When zircon-type HfSiO4(110) (9.3 Å thick film) is calculated with DFT-LDA, the calculated minimum direct energy gap is 4.367 eV. We ran r2SCAN+rVV10 on monoclinic Pb3SeTe2 (C2/c) and found that its calculated minimum direct energy gap is 0.887 eV. We ran TASK on tetragonal Ti2GeO6(001) (P42/mnm) (17.6 Å thick film) and found that its calculated minimum direct energy gap is 2.344 eV. When monoclinic Rb5H3Cl2 (C2/m) is calculated with vdW-DF-cx, the calculated minimum direct energy gap is 3.463 eV. When cubic NiSeS(001) (P213) (5.7 Å thick film) is calculated with hybrid DFT (HSE06) (remark: doubtful), the calculated minimum direct energy gap is 1.431 eV. We ran PBEsol+D3(BJ) on the (110) surface of B2NP (Pmc21) (5.0 Å film) and found that its calculated minimum direct energy gap is 2.240 eV. We ran hybrid DFT (HSE06) on tetragonal Zn5S2Te3(100) (I-4m2) (6.2 Å thick film) (remark: doubtful: the cells may differ in a second way, such as a distortion that only some of them made, so their differences needn't come from the stated change) and found that its calculated minimum direct energy gap is 2.275 eV. We ran hybrid DFT (HSE06) on trigonal SrSiV2O8 (P-3) and found that its calculated minimum direct energy gap is 4.666 eV.